* N2 Ti1 W1 (P-6m2): DFT (PBE) Fermi velocity averaged over the Fermi surface 2.312 10⁵ m/s